First-principles data

Crystal, Symmetry, System, Functional, Remark, ΔE vs. P3̄m1 order [meV per atom]
trigonal ordered W₀.₂₅Mo₀.₇₅N, "P3m1, #156", "P3m1 chemical order, 6% hetero-pairs", MACE-MPA-0 (machine-learned potential), -, 2.387
LiSbTe2, Pmma, -, MACE-MPA-0 (machine-learned potential), -, 19.68
hexagonal WMo₂N₃, "P6₃/mmc, #194", -, PBE, doubtful: it includes the strain energy of another functional's geometry, -0.305
trigonal ordered CuIn₀.₅Al₀.₅O₂, "P312, #149", -, revPBE+D3, doubtful: it includes the strain energy of another functional's geometry, -65.02